{"compound": "CuAlF6", "space_group": "R-3", "system": "(11-20) surface, 7.3 Å film", "method": "DFT (r2SCAN)", "ionization potential [eV]": 10.33}